Calculated properties

## hydroxylated HfO2(001) of the monoclinic phase, with 7.6 bridging OH groups per nm², reaction O-Zr(C5H5)(NMe2)2* + H2O → O-Zr(C5H5)(NMe2)(OH)* + HNMe2 (co-reactant's ligand exchange; following O-H* + ZrCp(NMe2)3 → O-Zr(C5H5)(NMe2)2* + HNMe2; the grafted Zr is bonded to two O and one OH of the surface), 1.06 nm² surface cell
rev-vdW-DF2//r2SCAN+rVV10 results
remark: r2SCAN+rVV10 missed its lab check on barriers; a higher saddle may lie on the way; the barrier may be largely the molecule's release from another site
forward barrier from the adsorbed state: 0.82 eV
energy of the transition state with respect to the infinitely separated reactants: -0.02 eV
backward activation energy from the adsorbed product complex: 1.06 eV

## otherwise Cl-covered Ge(001) with a (2×1) reconstruction, reaction BCl3(g) → BCl2* + Cl* (dissociative adsorption) at the two atoms of one dimer (bare Ge and bare Ge), surface cell area 2.56 nm²
HSE06-D3(BJ)//r2SCAN+rVV10 results
remark: r2SCAN+rVV10 missed its lab check on barriers; a barrierless path may exist
Ea (relative to the adsorbed state): 0.12 eV
TS energy vs. separated reactants: -0.52 eV
reverse reaction barrier: 0.76 eV
ΔE‡_overall, largest rise from any state to a subsequent one: 0.12 eV